DFT results

Crystal, Space group, Case, Theory, "Distance from the La atom to its nearest neighbour, Se (charge +1) [Å]", Displacement of the La atom from the lattice site (charge +1) [Å]
MgSe4Zn3, "P-43m, cubic", "La dopant on a Zn site, ordered alloy", HSE06, 2.82, 0.04
MgSe8Zn7, "F-43m, cubic", "La dopant on a Zn site, alloy with ordered site occupancy, 4b crystallographic site with 4 adjacent selenium atoms, 2.47 Å away on average", HSE06, 2.80, 0.62